First-principles data

Calculations on Ag2ThSr2S5 (space group C2/m, No. 12) with SG4 yield a hole mass (harmonic mean over directions) of 0.706 m_e, a shear modulus (Hill average) of 23.96 GPa, a Young's modulus (Hill average) of 62.41 GPa, a Poisson's ratio (Hill average) of 0.303 and a longitudinal speed of sound in a polycrystal of 3.889 km/s. With DFT-PBEsol, we obtain for PbRuTaLi (space group F-43m, No. 216) a hole mass (harmonic mean over directions) of 0.607 m_e, a shear modulus (Hill average) of 61.97 GPa, a Young's modulus (Hill average) of 164.9 GPa, an elastic constant C11 of 220.8 GPa and an elastic constant C12 of 132.6 GPa. With optPBE-vdW, we obtain for Ca2ScBiO6 (space group R-3) a hole mass (harmonic mean over directions) of 1.482 m_e. Calculations on AcLi2NaP2 (space group P-3m1, No. 164) with DFT-r2SCAN yield a hole mass (harmonic mean over directions) of 0.471 m_e. Calculations on InSeO3F (space group P21/m) with mBEEF yield a hole mass (harmonic mean over directions) of 1.625 m_e. Calculations on Au2MgO4 (space group I4_1/a, No. 88) with r2SCAN+D3(BJ) yield a hole mass (harmonic mean over directions) of 0.880 m_e. Calculations on Ga2S5 (space group C2/m, No. 12) with rVV10 yield a hole mass (harmonic mean over directions) of 0.974 m_e, a shear modulus (Hill average) of 14.69 GPa, a Young's modulus (Hill average) of 36.75 GPa, a highest zone-centre vibration of the computed cell of 389.4 cm⁻¹ and a Poisson's ratio (Hill average) of 0.251. With GAM, we obtain for InNa5O4 (space group C2/m, No. 12) (remark: doubtful) a hole mass (harmonic mean over directions) of 2.144 m_e.